We ran DFT (PBEsol) on HfRu₄Pt in F4̄3m and found that its near-Fermi-level density of states (DOS, window half-width ≈ 0.2 eV) is 1.551 states/eV per atom.
When Ag₂CuAl in P4/mmm is calculated with vdW-DF-cx, the mean atomic volume is 15.2 Å3/atom.
We ran DFT-LDA on MgAu₆In in P6̄m2 and found that its E_f is -0.28 eV per atom.
We ran vdW-DF3-opt2 on LaAgAlIn in F4̄3m and found that its calculated energy band gap is 0.00 eV.
We ran DFT (PBEsol) on La4Se3SCl4 in Pm (+2.4% biaxial strain in the (001) plane) and found that its energy relative to the unstrained structure is 9.864 meV atom⁻¹ and its mean biaxial stress (tension positive) is 2.651 GPa.
When AsNS₂F₆ in C2/m is calculated with DFT-LDA, the calculated energy band gap is 2.43 eV.
When TiPdGe in P-62m is calculated with HSEsol, the near-Fermi-level density of states (DOS, window half-width ≈ 0.4 eV) is 0.343 states/eV per atom.
We ran r2SCAN meta-GGA on Cs₂Pd₂CoS₄ in Fmmm and found that its direction-averaged hole mass m_h (harmonic mean) is 2.865 m0 and its highest spin magnetic moment among all atomic sites is 1.092 μ_B.